When the (001) surface of Nb4O5I10 (C2) (against: water) is calculated with band alignment (HSE06, as a correction to r2SCAN+rVV10), the CBM energy above the H⁺/H₂ level at pH 7 (HSE06) is -0.72 eV, the E(O₂/H₂O) − EV (HSE06, pH 7) is 0.91 eV and the limiting driving force for water splitting at pH 7 (HSE06) is -0.72 eV.
We ran band alignment (HSE06, as a correction to r2SCAN) on a (001)-oriented Cs2NiO2 surface (I4/mmm) (against: water) and found that its CBM energy above the H⁺/H₂ level at pH 7 (HSE06) is 4.02 eV, its E(O₂/H₂O) − EV (HSE06, pH 7) is -1.04 eV and its limiting driving force for water splitting at pH 7 (HSE06) is -1.04 eV.